Simulation summary

a-InGaZnO$_4$ (low density, 4.75 g/cc), O atom (bonded to 1 In and 2 Ga; 2.59 Å from the defect) at interstitial H (charge -1; as H on metal; nearest metals Ga at 1.7 Å, Zn at 1.8 Å, Ga at 3.1 Å, In at 3.4 Å and In at 3.5 Å) by DFT-r2SCAN (remark: such values missed their lab check; a learned potential made the glass; usually not the lowest form at this charge) -> oxygen-17 quadrupolar coupling C_Q 4.42 MHz, EFG asymmetry parameter η 0.57